With r2SCAN+rVV10, we obtain for tetragonal spinel LiZnNbO₄ a formation energy of -2.50 eV per atom.
With DD-r2SCANH with spin-orbit coupling, we obtain for rubidium copper chloride (RbCu₃Cl₄) [I222] an excess of the least direct gap over the band gap by DD-r2SCANH of 0.48 eV.
With GGA-PBEsol, we obtain for Ti₂SiAs₃ [P4̄m2] a phonon-limited resistivity at 300 K of 31.5 μΩ cm.
Calculations on lead lanthanum sulfide (PbLa₂S₄) [Cc] with r2SCAN+rVV10 yield a density of 6.03 g/cm³, an energy above competing phases of -1 meV/atom and a cohesive energy of 5.42 eV/atom.
With GGA-PBEsol, we obtain for Li2ScIn [Fm-3m] a magnetic moment of 0.00 μB per atom.
With r2SCAN+rVV10, we obtain for Sr₃Ru(CN)₄ [P1̄] a density of 3.79 g/cm³, an energy above competing phases of 87 meV/atom and a cohesive energy of 5.85 eV/atom.
Calculations on potassium nickel cobalt oxide (KNi₂CoO₆) [C2/m] with r2SCAN+U yield a magnetic moment of 0.00 μB per atom.
Calculations on barium strontium indium oxide (Ba₂SrIn₂O₆) [I4/mmm] with r2SCAN+rVV10 yield a density of 6.34 g/cm³, an energy above competing phases of 0 meV/atom and a cohesive energy of 5.13 eV/atom.
Calculations on mercury indium sulfide (HgIn₂S₄) [I4̄] with r²SCAN yield a calculated Kane energy of the transition across the least direct gap of 4.92 eV and a calculated height of the onset of absorption above the band gap of 0.05 eV.
Calculations on calcium tungsten phosphide (CaWP₂) [P6₃/mmc] with r2SCAN+rVV10 yield a volume of 18.0 Å³ per atom.
With r²SCAN, we obtain for Ca2ZnGe2 [P4/mbm] a calculated band gap of 0.00 eV.
Calculations on PdSb2 [Fm-3m] (wavelength: 633, thickness: 10) with PBEsol, from the optical spectrum yield a plasma energy of the free electrons of 4.93 eV.
With r²SCAN, we obtain for K₂MgGeF₆ [Fm3̄m] a magnetic moment of 0.00 μB per atom.
With time-dependent LDA, we obtain for cesium aluminum chloride (Cs₃AlCl₆) [Fm3̄m] a main peak of electron energy loss by TDDFT of 21.5 eV.
With PBEsol with the coupling to phonons, we obtain for Ta2V3Os [R-3m] a Sommerfeld coefficient γ of 13.02 mJ/(mol K²).
With a learned potential, on a structure that the potential relaxed and DFT didn't, we obtain for lithium calcium niobium nitride (LiCa₃NbN₄) [Pnna] a volume by a learned potential, on a structure that it relaxed and DFT didn't of 14.40 Å³ per atom, a formation energy by a learned potential, on a structure that it relaxed and DFT didn't of -1.075 eV per atom and an energy above rivals by a learned potential, on a structure that it relaxed and DFT didn't of 48 meV per atom.